DFT results

Crystal  Space group  Functional  Remark  Result
AuCl₅  Cmcm  r²SCAN+rVV10  -  m_e* (DOS) 1.6 m_0; N_c at 300 K 4.9e+19 cm^-3; energy separation to the next conduction band 0.29 eV; valence-band hole effective mass 2.1 m_0; hole density-of-states effective mass 3.4 m_0; effective valence band density of states (300 K) 1.6e+20 cm^-3
VPb₂OF₆  C2/c  r²SCAN+U  -  net spin moment 0.10 μB/atom
Zn₉Mg₂Y  R3̄m  r²SCAN  -  4d orbital population per Y atom (occupied states) 3.0; normalized first moment of the occupied Y 4d projected density of states about E_F -2.45 eV; 3d orbital population per Zn atom (occupied states) 10; normalized first moment of the occupied Zn 3d projected density of states about E_F -7.92 eV
PdCo₂Te₃  P2₁/m  r²SCAN+rVV10  -  Co 3d projected DOS at the Fermi level (states/eV per Co atom) 0.69; Pd 4d projected DOS at the Fermi level (states/eV per Pd atom) 0.27; Te 5s projected DOS at the Fermi level (states/eV per Te atom) 0.009; Te 5p projected DOS at the Fermi level (states/eV per Te atom) 0.42
KH₃P₂O₆  P2₁/c  r²SCAN  -  bandgap pressure coefficient α_P 122 meV/GPa; calculated band-gap deformation potential dE_g/d ln V -3.10 eV; calculated volume deformation potential of the minimum direct band gap -3.39 eV; bulk modulus of elasticity 25.4 GPa
SnBa₂Se₂S₂  P2₁/m  r²SCAN+rVV10  -  mean Bader atomic volume of barium 27.3 Å^3; mean Bader atomic volume of tin 18.4 Å^3; mean Bader atomic volume of selenium 39.7 Å^3; mean Bader atomic volume of sulfur 31.1 Å^3
Ga₄Pd₃NiLa₂  P4̄m2  r²SCAN  -  plasma energy 4.18 eV; rms Fermi velocity ⟨v_F²⟩^(1/2) 4.56 ×10⁵ m/s; ρλ 13.7 ×10⁻¹⁶ Ω m²; plasma frequency along the direction where it is lowest 2.75 eV; largest principal plasma frequency 4.74 eV; resistivity × MFP along the best axis 10.6 ×10⁻¹⁶ Ω m²
Au₉Ag₂Cu  P4/mmm  r²SCAN  -  λ at the reflectance dip 430 nm; reflectivity at the dip wavelength 41 %
ZrHf₂Sc₆  P6̄m2  r²SCAN  -  Sc 3d projected DOS at the Fermi level (states/eV per Sc atom) 0.75; Hf 5d projected DOS at the Fermi level (states/eV per Hf atom) 0.88; Zr 4d projected DOS at the Fermi level (states/eV per Zr atom) 1.14
RhTlCsCl₆  P312  r²SCAN+rVV10 shifted to the HSE06 gap  -  photon energy hν at the 10 per micron onset of direct absorption 1.84 eV; ideal solar cell efficiency η (thickness L = 0.5 μm, direct absorption) 8.4 %
MgB4O5(OH)4·7H2O  P-1  r²SCAN  -  non-SOC r2SCAN band gap 5.92 eV
SmNaS₂  R3̄m  HSE06  4f levels left out  calculated band gap E_g 3.11 eV
C₅H₁₃ClN₂O₂  P2₁  r²SCAN+rVV10  -  E above hull 81 meV per atom; cohesive energy E_c 4.19 eV per atom; density ρ 1.46 g/cm³
Sn₂BiNaS₄  Fmm2  r²SCAN  -  ε″ (interband, 3 eV) 16; ε″ (interband, 5 eV) 6.4
GaPtMo₃N  P2₁3  r²SCAN  -  unscreened free-carrier plasma energy ħω_p 1.10 eV; energy of the lowest-lying plasmon 23.42 eV; fraction of incident sunlight absorbed by an opaque specimen 39 %; visible light transmittance of a 10 nm film 16 %; absorptive part ε_2 of the interband dielectric function averaged from 800 to 2500 nm 56
Ga₂Mg₂Te₅  P3̄m1  r²SCAN+rVV10  -  mean Bader atomic volume of magnesium 6.5 Å^3; mean Bader atomic volume of gallium 18.5 Å^3; mean Bader atomic volume of tellurium 43.4 Å^3